{"compound": "MgGeN2", "space_group": "I-42d, #122", "method": "r2SCAN", "volume [Å³/atom]": 11.7}
{"compound": "Au5Ag", "space_group": "P2/m, #10", "method": "PET-MAD-S 1.6 (machine-learned potential)", "volume [Å³/atom]": 17.7}